Computed values

We ran r²SCAN ΔSCF on r²SCAN+rVV10 geometries on a Cl atom (in C2H6ClSi; bonded to Si; accepting an H bond from O) of the adsorbed product of the step O-H* + SiMe3Cl → O-SiMe2Cl* + CH4 on SiO2 (amorphous, 4.1 surface OH per nm²) (θ = 0.69 nm⁻²) (remark: not checked against measurements; one small patch, and a learned potential made the glass; the surface is metastable, as it has a lower form; the product may have lower forms) and found that its core-level Cl 2p3/2 binding-energy shift (relative to Cl bonded to Si in gaseous SiMe3Cl) is 0.34 eV, its initial-state part of the Cl 2p3/2 shift (relative to Cl bonded to Si in gaseous SiMe3Cl) is 1.14 eV and its final-state (screening) part of the Cl 2p3/2 shift (relative to Cl bonded to Si in gaseous SiMe3Cl) is -0.80 eV.
We ran r²SCAN-D4//ωB97X-D3(BJ) on the reactant complex of the gas-phase abstraction Rh(Me-amd)(CO)2 + H → Rh(CH3NC(CH3)NCH2)(CO)2 + H2 (doublet; Me-amd: N,N'-dimethylacetamidinate) (remark: not checked against measurements) and found that its enthalpy at 298 K relative to the separated reactants is -122.6 kJ/mol.
When CoF2 adsorbed on the Co(0001) surface is calculated with rev-vdW-DF2 (remark: this method missed its lab check on binding energies), the harmonic free energy of adsorption at 10 Pa (200 °C) is -1.49 eV, the harmonic free energy of adsorption at 10 Pa (300 °C) is -1.24 eV and the harmonic free energy of adsorption at 10 Pa (400 °C) is -0.98 eV.
We ran HSE06 on r²SCAN geometries on an O vacancy (charge +1; the missing O was bonded to 1 In and 2 Zn; nearest metals In at 2.0 Å, Zn at 2.0 Å, Zn at 2.5 Å, In at 3.4 Å and In at 3.4 Å) in amorphous phase of In-Ga-Zn-O with 1:3:2 cation stoichiometry (remark: not checked against measurements; a learned potential made the glass; this form is never the stable one in HSE06) and found that its standard deviation of the whole ESR pattern from In, Ga and H hyperfine splittings is 352.4 mT, its standard deviation of the whole ESR pattern from In, Ga and H hyperfine splittings (without the nucleus that adds most) is 7.5 mT and its participation ratio of the spin (as a share of a cell of about 170 atoms) is 0.038.
We ran DFT (PBEsol) on the band of the bend of CH bonded to two C and Ru (mixed with the C-C stretch of CH bonded to two C and Ru; the 4th highest in wavenumber of 6 such; 2 modes per cell) at the reacting site after the step Si-H* + RuCp2 → Si-Ru(C5H5)* + CpH on Si(100)-(2×1), with one H on each dimer atom (1.2 nm² cell) (remark: the product may have lower forms) and found that its harmonic wavenumber (intensity-weighted mean) is 980 cm-1.
When the substitution step from [WO2(C3H3O4)(OH)(H2O)] + C3H4O4 to [WO2(C3H3O4)2(H2O)] + H2O in water (ligand, in any protonation state: malonate) is calculated with PBE0-D3(BJ)/SMD//B3LYP-D4 with 12 explicit outer waters (remark: not checked against measurements, and ωB97M-V/SMD's mean absolute error on binding constants is 1.8 log units; a species often fell apart among outer waters), the log10 of the equilibrium constant at 25 °C is -1.1.
When NH_ads + O_ads -> OH_ads + N_ads on TaSi2(10-12) (Si-terminated) is calculated with harmonic transition-state theory on rev-vdW-DF2 (remark: this method missed its lab check on barriers; the surface itself rearranges), the log10 of the forward rate constant in s⁻¹ (200 °C, per site at unit coverages) is 1.3, the log10 of the forward rate constant in s⁻¹ (300 °C, per site at unit coverages) is 3.4, the log10 of the forward rate constant in s⁻¹ (400 °C, per site at unit coverages) is 4.8 and the log10 of the backward rate constant in s⁻¹ (300 °C, per site at unit coverages) is 11.4.
We ran r2SCAN meta-GGA on fcc Ir(111) after random deposition of 7.8 N atoms per nm² and a subsequent anneal (averaged over 2 configurations, surface cell area 102 Å²) (remark: not checked against measurements) and found that its fraction of reflected electrons that keep their in-plane wavevector is 0.30 and its fraction of electrons reflected into another band is 0.54.
We ran r²SCAN-D4//ωB97X-D3(BJ) on the gas-phase ion-pair formation e⁻ + TaMe5 → TaMe4⁺ + CH3⁻ + e⁻ (remark: not checked against measurements) and found that its thermochemical threshold energy at 0 K is 7.90 eV.
When MgRh6As4 (P-6m2) (r²SCAN geometry) is calculated with DFT (PBEsol), the mean Fermi velocity is 3.21 ×10⁵ m/s.
We ran HSE06 hybrid DFT on a N-for-Si substitution (NSi) in zinc blende SiGe (alloy with ordered site occupancy, spin-only moment 0 μ_B at charge state +1, 1 μ_B at charge state 0) and found that its transition level above valence band (+1/0) is 0.53 eV and its transition level below conduction band (+1/0) is 0.57 eV.
We ran RPBE ΔSCF on r²SCAN+rVV10 geometries on a surface Ni atom (bonded to 4 Si, and to Mg of the adsorbate; level with the adsorbate-free surface's top heavy atom) beside intact adsorbed MgCp2 on clean (010)-oriented NiSi surface (Pnma convention, b shorter than a and c) (θ = 0.89 nm⁻²) (remark: its lab check passed, but had no case like this; the thin slab distorts; the surface is metastable, as it has a lower form; partly dissociated, with a bond stretched by over 18%; its calibration, in a metal, may not carry over; at best metastable, as a reacted form is lower) and found that its core-level Ni 2p3/2 binding energy (from the Fermi level, calibrated to one measured line) is 853.01 eV.
When gaseous IrF5 (name: iridium pentafluoride) is calculated with r²SCAN-D4//ωB97X-D3(BJ) (remark: not checked against measurements), the vertical electron affinity is 3.88 eV, the adiabatic electron affinity is 4.40 eV and the anion vertical detachment energy is 4.52 eV.
We ran r²SCAN-D4//ωB97X-D3(BJ) on the gas-phase dissociation RuEt(CO) → RuEt + CO (remark: not checked against measurements; a species has a lower, rearranged form) and found that its bond dissociation energy at 0 K is 2.70 eV.
When the homogeneous gas reaction GaF3 + CH3 → GaF2 + CH3F (abstraction route) is calculated with ωB97M-V//ωB97X-D3(BJ) (remark: this method missed its lab check on activation energies), the activation enthalpy at 298 K (from separated reactants, doublet path) is 114.3 kJ/mol.
When Ti on Ta's site in Ta3N5 (Cmcm) (on the 4c site with 6 N neighbours at a mean 2.08 Å, with the pure elements as reservoirs) is calculated with HSE06 hybrid DFT (remark: a hybrid suits this metal reservoir poorly; not checked against measurements), the formation energy with Fermi level in mid gap is 0.39 eV, the most stable charge with Fermi level in mid gap is -1 e, the formation energy with Fermi level at valence band top (charge +3) is -2.43 eV and the formation energy with Fermi level at valence band top (charge -1) is 1.53 eV.
We ran RPBE//r²SCAN+rVV10 on the reaction Hf* + 4 F* + PMe3(g) → Hf vacancy + HfF4(PMe3)(g) at a top Hf atom (originally bonded to 5 F and 1 O) on amorphous HfO2 with 6.7 F/nm² (1.19 nm² surface cell) (remark: not checked against measurements; one patch of a glass that a learned potential made; the surface is metastable, as it has a lower form) and found that its overall reaction energy per atom removed is 0.94 eV.
We ran scalar-relativistic PBE0 on the Mg + Kr system (two neutral atoms in free space) (lowest electronic state found, unrestricted calculation) (remark: unlike r2SCAN's) and found that its net number of unpaired spins (0.7 Å apart) is 0.00.
When the gas-phase reaction Mo((CH3)3CN)2Cl2 → Mo((CH3)3CN)Cl2 + (CH3)3CN is calculated with a collision-limit estimate on PBE0-D3(BJ) with Lindemann falloff (remark: not checked against measurements; a species has a lower, rearranged form), the log10 of an upper bound on the rate constant in s⁻¹ (300 °C, in 100 Pa of N2) is -16.4.
When the reaction Al-O + HF → Al-F + H-O of one molecule with one Al-O bond in Zr2Al2O7 (amorphous) (one scissile bond (1.84 Å, chosen for a low TS), attacked Al center bound to 5 O, leaving-group O to 2 Al and 1 Zr at 99° and 106° to the scissile bond) is calculated with r²SCAN+rVV10 (remark: a learned potential made the glass; other bonds change too; the molecule falls apart with no barrier; the attacked bond doesn't fully break), the zero-point correction to the reaction energy (from the free gas and the empty glass) is 0.12 eV.
When an added Mg atom in a-Zr2Al2O7 (q = +2, average of the lowest-energy sites of the cells) is calculated with r2SCAN meta-GGA (remark: a learned potential made the glass), the Bader charge of Mg is 1.75 e and the net spin moment is 0 μB.
We ran HSE06 (relaxed in HSE06) on chlorine substituting for oxygen in amorphous indium gallium oxide with In:Ga = 3:1 (at an O site with original In–O bond lengths of 2.15, 2.16, 2.17 and 2.21 Å) (remark: a learned potential made the glass; not checked against measurements; one site in one model) and found that its reaction energy of filling the O vacancy (negative if favourable) (from ½Cl2, charge 0 when empty and +1 when filled, Fermi level at the conduction band minimum) is -1.37 eV.
We ran transition-state theory on r²SCAN+rVV10 on (cyclopentadienyl)tris(dimethylamido)hafnium adsorbed on a full inhibitor layer of 1,2,4-triazole (bound by triazole + NH2* → C2H2N3* + NH3; 3.4 per nm²) on NH2/NH-terminated amorphous Si3N4 (4.3 NH2/nm², 4.3 NH/nm²) (surface cell area 1.16 nm², p = 10 Pa) (remark: not checked against measurements; one patch of a glass that a learned potential made; the slab has a lower form; with estimated vibrations) and found that its log10 of the equilibrium fractional coverage by the intact molecule, ignoring reactions (250 °C) is -9.2.
When α-AlF3(11-20) (1.39 nm² cell) is calculated with HSE06-D3(BJ)//r²SCAN+rVV10, the highest occupied level of the slab (relative to vacuum) is -11.74 eV and the lowest unoccupied level of the slab (relative to vacuum) is -3.20 eV.